Simulation summary

* intermetallic Zr4ZnIn (C2/m), (110)-oriented surface, 14.5 Å film: HISS density of states within about 0.2 eV of the Fermi level 0.410 states/eV per atom
* intermetallic IrCoNi2Al4 (Pmm2): DFT-r2SCAN calculated band gap 0.0 eV
* BiSO3F (P2_1/m), (110)-oriented surface, 7.6 Å film: HSEsol+SOC ionization energy 7.2 eV
* intermetallic Ta3NbMo2 (P4/mmm): DFT-HSE06 density of states within about 0.2 eV of the Fermi level 0.818 states/eV per atom
* Ir2Co3 (P-6m2), Ni substituting for Ir (site 1 of 2), 8.33% Ni: DFT-PBEsol lattice constant a 2.610 Å, lattice constant c 20.35 Å, mean distance from the doped site to its 12 nearest neighbours 2.568 Å, change in volume per atom -1.139 %
* Al5N4P (I-4m2), neutral P_N defect (site 1 of 2), 50-atom cell, from the pure elements: DFT-PBEsol formation energy 2.5 eV
* intermetallic Sc3Ir2CoSn3 (P-62m), Zr_Sc defect, 1 in 9: DFT-r2SCAN substitution energy 0.1 eV
* Ir8La4Si3Ge5 (C2): PET-MAD-S 1.6 (machine-learned potential) formation energy -1.0 eV/atom
* intermetallic Pd5Au7 (C2/m): DFT-PBEsol lowest optical phonon at the zone centre (negative if imaginary) 41.76 cm⁻¹
* Ag2Au2AsF (Fdd2), (010) surface, 10.7 Å film: GAM (remark: doubtful: it includes the strain energy of another functional's geometry) surface energy 0.1 J/m2
* intermetallic YPt2Al3 (P-3m1): DFT-r2SCAN lattice constant a 5.377 Å, lattice constant c 4.178 Å
* Cs2TeCl4Br2 (I4/mmm), neutral Cs vacancy, 36-atom cell: DD-PBE0 (remark: doubtful: the cell, or its vacuum, may be too small for this result) calculated widest gap near the Fermi level 2.920 eV
* Ti2Ni (Fd-3m): optB86b-vdW density of states within about 0.4 eV of the Fermi level 1.473 states/eV per atom
* Ag2Cr2SbS6 (C2/m), (010)-oriented surface, 16.1 Å film: DFT-r2SCAN surface energy 0.6 J/m2
* strontium bismuth oxide Sr5Bi2O2 (P4/mmm), Ba_Sr defect (12-fold site), 1 in 20: r²SCAN+rVV10 calculated widest gap near the Fermi level 0.888 eV, calculated gap between filled and empty levels 0.888 eV
* TeS2 (C2): PET-OMAD-S+D3(BJ) (machine-learned potential) (remark: doubtful: this method may have relaxed the cell to another structure than the given one) shear modulus (Hill average) 20.02 GPa, Young's modulus (Hill average) 51.03 GPa
* strontium calcium germanide SrCa3Ge2 (Pmc2_1), (010)-oriented surface, 9.0 Å film: DFT-HSE06 electron affinity 2.1 eV
* mercury arsenide HgAs2 (P-3m1), (11-20)-oriented surface, 7.4 Å film: DFT-HSE06 calculated smallest direct gap 1.101 eV
* indium gallium phosphide In2Ga5P7 (Cm), Zn_Ga defect (site 1 of 5), 1 in 10: DFT-PBEsol (remark: doubtful: it relaxed to a cell whose proportions differ from the given one's by over 8%) calculated widest gap near the Fermi level 1.240 eV, calculated gap between filled and empty levels 0.000 eV
* Sr2LuNbO6 (P21/c): r²SCAN+D3(BJ) formation energy -3.5 eV/atom
* intermetallic LaPt4CuGa2 (R-3m), Zn_Ga defect, 12.5% Zn: DFT-HSE06 density of states within about 0.4 eV of the Fermi level 0.340 states/eV per atom
* intermetallic Mg14GaSn (P-6m2), neutral Va_Mg defect (next to 2 Ga and 10 Mg), 32-atom cell, from the pure elements: r²SCAN+rVV10 (remark: doubtful: it includes the strain energy of another functional's geometry) formation energy 0.8 eV
* intermetallic PuRu (Pm-3m), (110)-oriented surface, 11.7 Å film: DFT (LDA) (remark: doubtful) work function 3.4 eV
* Mg9InSn2 (P4/mmm): DFT-PBEsol density of states within about 0.4 eV of the Fermi level 0.390 states/eV per atom